Simulation summary

HfO2 in Pca21, N on O's site next to Sr on Hf's site, charge 0, spin 1/2, on the O site with 3 Hf at a mean 2.10 Å, about C1 symmetry, nucleus: Hf with 6 O at 1.99 to 2.25 Å and 1 N at 2.16 Å, 2.16 Å from the atom with the most spin
functional: r2SCAN on HSE06 geometries
remark: the electron may be partly the host's own
net spin on the atom (in its Voronoi cell): -0.010 electrons